1. α-UO3 (P-3m1): PBEsol ΔE_f -2.99 eV/atom; vs observed: UO3 (phase not stated): formation enthalpy = -291 kcal/mol (298 K)
2. ordered In0.8Ga0.2 (P-1): OFR2 (remark: doubtful: it includes the strain energy of another functional's geometry) ΔE_f 0.04 eV/atom
3. Zn4Hg4SeSTe6 (Cm): PET-OMAD-S (machine-learned potential) ΔE_f -0.29 eV/atom
4. Y6TaO12 (R-3): PBEsol ΔE_f -3.45 eV/atom